Simulation summary

When the transition state of the gas-phase ligand exchange VCl4 + SiH2I2 → VCl3I + SiH2ClI (doublet path) is calculated with ωB97X-D3(BJ), the V-Cl distance (breaking bond) is 2.48 Å, the Mayer bond order for the V-Cl bond being cleaved is 0.55, the Si-I distance (breaking bond) is 2.69 Å, the Mayer bond order for the Si-I bond being cleaved is 0.65, the interatomic distance R(V-I) of the incipient bond is 2.57 Å and the V–I Mayer bond order (forming bond) is 0.94.